DFT results

1. AlN(0001), with NH2 on three in four of the top Al atoms and NH3 on the rest, carrying the product of N-H* + MoCp2H2 → N-MoH2(C5H5)* + CpH, reaction MoH2(C5H5)* + H2 → MoH3* + CpH, 1.00 nm² cell: rev-vdW-DF2//r2SCAN+rVV10 (remark: not checked against measurements; the polar slab has an unscreened field; the precursor's own reaction is doubtful) ΔE_r for forming the adsorbed products from the non-interacting reactants -0.10 eV, ΔE, separated reactants → separated products 2.49 eV, energy cost of desorbing the volatile by-product 2.59 eV
2. hydroxylated monoclinic HfO2(-111), with 2.3 terminal OH and 2.3 bridging OH per nm², reaction O-H* + Ru(tmm)(CO)3 → O-Ru(CO)3(tmm·H)* (Ru(tmm)(CO)3 = tricarbonyl(trimethylenemethane)ruthenium), 1.31 nm² cell, gas at 10 Pa: transition-state theory on rev-vdW-DF2//r2SCAN+rVV10 (remark: this method missed its lab check on sticking probabilities; a lower path may exist; includes a surface proton's move; the adsorbed and transition states count from slightly different forms of the surface; the product can fall back, so it assumes a further step that takes 1 s; the reference surface relaxed to a lower form; the surface rearranged as it relaxed; with estimated vibrations) log10 of the net rate per site in s⁻¹ at 150 °C, ignoring competing reactions -12.5, log10 of the net rate per site in s⁻¹ at 250 °C, ignoring competing reactions -13.0, log10 of the net rate per site in s⁻¹ at 350 °C, ignoring competing reactions -13.4, log10 of the net rate per site in s⁻¹ at 450 °C, ignoring competing reactions -13.6